DFT results

crystal & space group & system & functional & remark & result \\
\hline
β-Si3N4(0001) with 6.0 NH2 and 6.0 NH per nm² & - & band of the symmetric N-C stretch of CH3 bonded to N (2 modes per cell) at the reacting site before the step N-Hf(NH2)(NMe2)2* + NH3 → N-Hf(NH2)2(NMe2)* + HNMe2 (earlier: Hf(NMe2)4 binds at N-H and loses NMe2 as HNMe2, then NH3 replaces the grafted group's NMe2 with NH2, releasing HNMe2), 1.5 nm² cell & PBEsol & not checked against measurements & infrared intensity (per cell, field normal to the surface) 22 km/mol \\
4H-SiC & - & boron–magnesium complex (BC–MgSi), cubic-like C and Si lattice sites, q = +1: m_tot = 2 μ_B, q = 0: m_tot = 1 μ_B, metastable geometry used for q = 0 & r2SCAN & one charge is never the lowest (negative U); such values missed their lab check & emission width at 0 K (hole capture at charge 0) 0.37 eV \\
amorphous mixed oxide of indium, gallium and zinc in the atomic proportions 3:2:1 & - & Ga atom (bonded to 4 O; 3.44 Å from the defect) at interstitial H (charge -1; as H on metal; nearest metals Zn at 1.8 Å, In at 1.8 Å, In at 2.7 Å, Zn at 3.3 Å and Zn at 3.3 Å) & r2SCAN & not checked against measurements; a learned potential made the glass; usually not the lowest form at this charge; without the cell's charged background, about 0.2 eV higher per unit of positive charge; with the core hole its sign may differ & initial-state Ga 1s binding-energy shift (relative to its element's mean in the defect-free film) 0.17 eV; initial-state Ga 1s binding-energy shift (relative to the same atom without the defect) 0.22 eV \\
MgAl2O4 spinel & Fd-3m & barium atom occupying an aluminum lattice site (BaAl), Δμ_i = 0 for all elements, relative to the elemental phases & rev-vdW-DF2 with HSE06 band edges & not converged with the cell's size; not checked against measurements & formation energy with Fermi level in mid gap 6.94 eV; most stable charge with Fermi level in mid gap -1 e \\
baddeleyite-type HfO2 & - & aluminum–niobium complex (AlHf–NbHf), charge +1, spin 1/2, about C1 symmetry, nucleus: Al with 6 O at 1.84 to 2.09 Å, part of the defect, 2.07 Å from the atom with the most spin & PBEsol on HSE06 geometries & a lower, rearranged state exists; the isotropic part lacks core polarization & isotropic ²⁷Al hyperfine coupling a -16.5 MHz; axial ²⁷Al hyperfine coupling b (A∥ = a + 2b) 0.49 MHz \\
a Se vacancy near the interface of amorphous Al2O3 on monolayer WSe2 & - & 1.5 Å into the monolayer WSe2 from interface 2, at a site bonded to 3 W & HSE06+D3(BJ) & one site in one model; not converged with the cell's size; this method missed its lab check & effective correlation energy U (charge -1) 0.54 eV \\
clean (1-102) face of α-Al2O3 & - & recoil ejection of O from the surface, oxygen at a depth of 0.92 Å from the slab's highest atom, attached through 4 O–Al bonds, recoiling perpendicularly outward, 0 K, 1.22 nm² cell & r2SCAN molecular dynamics & not checked against measurements & threshold recoil energy 13.3 eV; ratio of the threshold recoil energy to the frozen-atom removal energy 1.32 \\
beta-Ga2O3 (C2/m) containing 3.2×10²¹ yttrium atoms per cubic centimeter in place of 8.33% of its gallium atoms & - & ordered neutral dopants, site CN = 6 (O neighbors), undoped-host lattice (r2SCAN), w/o SOC & LAK on r2SCAN geometries & not checked against measurements & band velocity relative to the undoped band's (corrected for the array's band folding, conduction band, at the level that one electron per dopant would reach) 0.99; spectral weight kept by the unfolded band (conduction band, at the level that one electron per dopant would reach) 87 %; share of the band on Y (conduction band, at the level that one electron per dopant would reach) 2.4 %; share of the band on the replaced atom before doping (conduction band, at the level that one electron per dopant would reach) 4.0 % \\